When a neutral vacant Mo site in orthorhombic WMoRu4Ir2 in Amm2, No. 38 (32-atom cell) is calculated with DFT (r2SCAN), the mean outward shift of the defect site's first shell of neighbours is -0.021 Å and the largest shift of a host atom is 0.078 Å.
When a (110)-oriented orthorhombic lithium metasilicate surface in Cmc21, No. 36 (14.0 Å film) is calculated with DFT (r2SCAN), the electron affinity is 1.06 eV.
We ran DFT (r2SCAN) on a (010)-oriented monoclinic Ga3AlSeTe5 surface in Cm, No. 8 (4.1 Å film) and found that its ionization potential is 5.70 eV.
We ran hybrid DFT (HSE06) on a (100)-oriented tetragonal SrAg5In surface in I-4m2, No. 119 (3.6 Å film) and found that its work function is 4.22 eV.
When a (100)-oriented orthorhombic TiWSi surface in Pnma, No. 62 (10.0 Å film) is calculated with r²SCAN+SOC, the surface energy is 3.27 J/m2.
We ran r²SCAN-L on a neutral Ag vacancy (site 2 of 2) in Sc5Ag4In in P4/mmm (40-atom cell) and found that its density of states within about 0.4 eV of the Fermi level is 0.979 states/eV per atom.
We ran hybrid DFT (HSE06) on Rb replacing K in rhombohedral KTlCl2 in R3m, No. 160 (1 in 7) (remark: doubtful: it includes the strain energy of another functional's geometry) and found that its substitution energy is 0.05 eV.
When a (010)-oriented orthorhombic TiV6Mo5 surface in Cmmm, No. 65 (6.5 Å film) is calculated with hybrid DFT (HSE06), the density of states within about 0.2 eV of the Fermi level is 0.920 states/eV per atom.
When a neutral Te vacancy in RhTe6Cl3 in R-3c (40-atom cell, from the pure elements) is calculated with r²SCAN+D3(BJ), the formation energy is 1.29 eV.
When tetragonal YAgS2 in P-421m, No. 113 is calculated with hybrid DFT (HSE06), the volume is 21.9 Å³/atom.
We ran PBEsol+DMFT on a (100)-oriented tetragonal Nb5Pd2 surface in I4/mmm, No. 139 (4.9 Å film) and found that its largest lasting moment of a d shell in the paramagnet is 0.306 μB, its largest instantaneous moment of a d shell is 1.843 μB and its mass enhancement of the quasiparticles is 1.185.
We ran rigid-ion Morse (force field) on orthorhombic MgZnAl4O8 in Amm2, No. 38 and found that its shear modulus (Hill average) is 109.7 GPa, its Young's modulus (Hill average) is 284.5 GPa, its highest zone-centre vibration of the computed cell is 862.5 cm⁻¹, its energy of mixing from MgAl2O4 and ZnAl2O4 in the Cmcm structure is 0.150 meV/atom, its Poisson's ratio (Hill average) is 0.297 and its longitudinal speed of sound in a polycrystal is 9.121 km/s.
We ran HSE06+D3 on monoclinic Sn2Ge2S3Se5 in Pm, No. 6 and found that its volume is 23.9 Å³/atom.
When Pt substituting for Ir (site 1 of 4) in Sc2HfIr9 in P4/mmm (1 in 18) is calculated with vdW-DF2 (remark: doubtful: it includes the strain energy of another functional's geometry), the substitution energy is -0.24 eV.
When a neutral B vacancy in BN in F-43m (54-atom cell, B-rich) is calculated with DFT (PBEsol) (remark: doubtful), the formation energy is 8.04 eV.
We ran DFT (r2SCAN) on a (100)-oriented tetragonal MgLaZnIn2 surface in I-4m2, No. 119 (9.0 Å film) and found that its surface energy is 1.01 J/m2.
When a (100)-oriented stannite Cu2HgGeTe4 surface (9.2 Å film) is calculated with hybrid DFT (HSE06), the electron affinity is 4.71 eV.
We ran r²SCAN+SOC on CsAuClF2 in C2/m (remark: doubtful) and found that its electron effective mass is 6.55 m_e.
When a neutral vacant Se site in tetragonal La2AsSe in I41/amd, No. 141 (32-atom cell, from the pure elements) is calculated with DFT (LDA) (remark: doubtful: it includes the strain energy of another functional's geometry), the formation energy is 4.85 eV.
We ran DFT (PBEsol) on the (001) surface of Ag4Cu in C2/c (6.9 Å film) and found that its density of states within about 0.2 eV of the Fermi level is 0.341 states/eV per atom.
When tetragonal Sr3Nb2O7 in I4/mmm, No. 139 is calculated with PBEsol+DMFT, the largest lasting moment of a d shell in the paramagnet is 0.179 μB and the largest instantaneous moment of a d shell is 1.492 μB.
When Sb replacing Bi (site 1 of 2) in orthorhombic Ba2Bi2O7 in Imma, No. 74 (1 in 8) is calculated with TM (remark: doubtful: it includes the strain energy of another functional's geometry), the substitution energy is -2.35 eV.
When triclinic BiI2Br in P1, No. 1 is calculated with PET-OMAD-S+D3(BJ) (machine-learned potential), the formation energy is -0.88 eV/atom.
When LaBiO2Br2 in P4mm is calculated with evGW0@r²SCAN, the theoretical band gap is 3.40 eV.
When rhombohedral Hf3TiS8 in R-3m, No. 166 is calculated with HSE06+D3, the theoretical band gap is 1.41 eV.
When a (100)-oriented tetragonal Zr2Co2Au surface in P4/mbm, No. 127 (10.4 Å film) is calculated with DFT (PBEsol), the work function is 3.71 eV.
When a (100)-oriented tetragonal CoPtCu surface in I4mm, No. 107 (5.3 Å film) is calculated with DFT (LDA), the density of states within about 0.2 eV of the Fermi level is 1.166 states/eV per atom, the spin polarisation near the Fermi level is -61.55 % and the largest spin moment on one atom is 1.830 μB.
When a (110)-oriented Heusler Rh2CuSn surface (6.5 Å film) is calculated with hybrid DFT (HSE06), the theoretical band gap is 0.00 eV.
We ran DFT (r2SCAN) on Zr5TaRu8AlGa in P2/m and found that its density of states within about 0.4 eV of the Fermi level is 0.261 states/eV per atom and its energy of mixing from Zr5TaRu8Ga2 and Zr5TaRu8Al2 in the P2/m structure is -0.306 meV/atom.
We ran hybrid DFT (HSE06) on a (100)-oriented monoclinic MgGaAs surface in C2, No. 5 (7.4 Å film) and found that its theoretical smallest direct gap is 0.638 eV.
We ran MACE-MPA-0 (machine-learned potential) on Y8Ag2Ga in C2/m and found that its shear modulus (Hill average) is 19.17 GPa, its Young's modulus (Hill average) is 51.30 GPa, its Poisson's ratio (Hill average) is 0.338, its longitudinal speed of sound in a polycrystal is 3.802 km/s, its transverse speed of sound in a polycrystal is 1.880 km/s and its elastic Debye temperature is 207.5 K.
We ran DFT (r2SCAN) on a (001)-oriented tetragonal CoAg2Cu2 surface in I4/mmm, No. 139 (9.0 Å film) and found that its magnetic moment is 0.36 μB/atom.